| compound | symmetry | system | theory | remark | result |
|---|---|---|---|---|---|
| OH- and NH-terminated β-Si₃N₄(0001) (6.0 OH/nm², 6.0 NH/nm²) | - | reaction O-H* + Ru(dmpd)2 → O-Ru(dmpd)* + Hdmpd (Ru(dmpd)2 = bis(2,4-dimethylpentadienyl)ruthenium), supercell area of 1.50 nm² | ωB97M-V//r2SCAN+rVV10 | not checked against measurements; the slab has a lower form | final-state energy with products adsorbed, relative to reactants at infinite separation -0.40 eV; energy of the separated products relative to the separated reactants 0.92 eV; ΔE, separated reactants → separated products, annealed surface 0.71 eV; desorption energy E_des of the gas-phase product 1.32 eV |
| clean Si(001)-2×1 at an in-plane strain of +3.0% | - | reaction Si2H6(g) → SiH3* + SiH3* (dissociative adsorption; the two halves go to facing atoms of two dimer rows) at whichever two nearby dimer atoms give the lowest path (bare Si and bare Si), surface supercell of 2.51 nm² | r2SCAN+rVV10 | a bare dimer is flat rather than buckled in some state; on this stretched face a flat dimer may be lower | Si-Si distance at the transition state (a bond that the reaction forms, shorter of two) 2.75 Å; Si-Si distance at the transition state (a bond that the reaction forms, longer of two) 3.15 Å; d(Si–Si) at the TS (bond cleaved) 2.46 Å; lower bound on the imaginary frequency of the transition state 241 cm^-1 |
| TeOF₃ → TeF₃ + O (gas phase) | - | - | PBE0-D3(BJ)//ωB97X-D3(BJ) | not checked against measurements | 0 K bond dissociation energy 2.91 eV |
| CHC* → C2* + H* on the Al-terminated Al₃Ti(110) surface | - | - | optB88-vdW//rev-vdW-DF2 | not checked against measurements | energy change of the surface reaction, each species adsorbed on its own 0.47 eV |
| amorphous indium gallium zinc oxide with an atomic ratio of In:Ga:Zn = 1:1:2 | - | O atom (bonded to 1 In, 1 Ga and 1 Zn; 3.29 Å from the defect) at an O vacancy (charge 0; the missing O was bonded to 1 In, 1 Ga and 2 Zn; nearest metals In at 1.5 Å, Zn at 2.2 Å, Zn at 2.3 Å, Ga at 2.7 Å and Zn at 3.5 Å) | r2SCAN | such values missed their lab check; a learned potential made the glass; the sign means little, as η is near 1 | ¹⁷O quadrupolar coupling constant C_Q -2.91 MHz; electric field gradient asymmetry parameter 0.98 |
| hafnium disilicide | Cmcm | stoichiometric composition | r2SCAN + transition-state theory with r2SCAN vibrations | this method missed its lab check on diffusion in compounds; a lower path may exist | Arrhenius activation energy of the a-axis mass-transport diffusion coefficient of complete formula units (not a tracer coefficient) at 300 °C 4.04 eV; log10[Df.u. (cm² s⁻¹)] for net mass transport, not tracer diffusion, at 100 °C, ∥ a -54.9; log10[Df.u. (cm² s⁻¹)] for net mass transport, not tracer diffusion, at 300 °C, ∥ a -35.9; log10[Df.u. (cm² s⁻¹)] for net mass transport, not tracer diffusion, at 400 °C, ∥ a -30.6; pre-exponential factor of the net-transport (non-tracer) diffusion coefficient of whole formula units along the a axis 0.4 cm²/s; activation volume ΔV* of the net-transport diffusion coefficient of complete formula units along a (not a tracer coefficient) 1.52 atomic volumes |
| titanium disilicide | Fddd | Mo diffusing by the vacancy mechanism, Ti-site substitutional–vacancy pair, vacancy also on the Ti site, a shortest and c longest axis | RPBE on r2SCAN geometries | the same calculation in r2SCAN missed its lab check | Q at fixed vacancy concentration 4.74 eV |
| otherwise H-covered 4H-SiC(000-1) with bilayer steps | - | reaction BH3(g) → BH2* + H* (dissociative adsorption; BH2 goes to the C atom and H to the Si atom) at an atom of a step's edge and the lower terrace's nearest (bare Si and bare C), 2.62 nm² cell | r2SCAN+rVV10 | not checked against measurements | energy of the product relative to the separated reactants -3.78 eV |
| H interstitial defect in amorphous InGaZnO₄, cooling rate = 3 K/ps | - | independent structural model 8 with 168 atoms | r2SCAN + transition-state theory | a learned potential made the glass; the activation energy is too high, to judge by measurements | activation energy for defect diffusion (charge +1, 100–400 °C) 1.30 eV; Arrhenius pre-exponential of the diffusivity as log10(D0 in cm²/s), q = +1, T = 100–400 °C -1.6 |
| the aqueous equilibrium [VCl(H2O)5]²⁺ ⇌ [VCl(OH)(H2O)4]⁺ + H⁺ | - | - | PBE0-D3(BJ)/SMD//B3LYP-D4 with no outer waters and a literature proton hydration energy | the same calculation in ωB97M-V/SMD missed its lab check; the method's mean absolute error on like measurements is 4.1 log units | negative base-10 logarithm of the acid dissociation constant at 25 °C -2.1 |
| gaseous HfF3Cl | - | - | PBE0-D3(BJ) | - | μ 0.04 D; HOMO level -10.06 eV; theoretical HOMO–LUMO gap 9.00 eV; E_ZPVE 18.9 kJ mol⁻¹; S°(298 K) 350 J/(mol K); harmonic vibrational frequency of the most intense IR band 665 cm^-1 |
| aqueous-phase [Cr(CH₃N₅)(OH)(H₂O)₄]2+ | - | octahedral, quartet, ligand bound by 1 ring N, protonated at ring N; ligand, in any protonation state: 5-aminotetrazolate | B3LYP-D4/C-PCM with no outer waters | - | O–H bond length for the most positively charged H 0.973 Å; ZPE correction 472.6 kJ mol⁻¹; coordination number of the Cr center 6 |